According to r2SCAN, NaIrIn2 (Cmcm) has a total magnetic moment per atom of 0.0 μB per atom.
At the r2SCAN level, TlTaO3 (P4mm, tetragonal) shows a total magnetic moment per atom of 0.0 μB per atom.
At the r2SCAN+rVV10 level, Tl2PbTe2 (P-3m1, trigonal) shows a total magnetic moment per atom of 0.0 μB per atom.
According to PBE, 12R-Cs2NaFeF6 has a total magnetic moment per atom of 0.0 μB per atom.
At the r2SCAN level, NaGaSn2 (C222_1, orthorhombic) shows a total magnetic moment per atom of 0.0 μB per atom.
According to r2SCAN+rVV10, SrMnO2 (Cmcm, orthorhombic) has a total magnetic moment per atom of 0.0 μB per atom.
At the PBE level, rock-salt SrO (Fm-3m, cubic) shows a total magnetic moment per atom of 0.0 μB per atom.
At the r2SCAN level, V3Re5B4 (Pm, monoclinic) shows a total magnetic moment per atom of 0.0 μB per atom.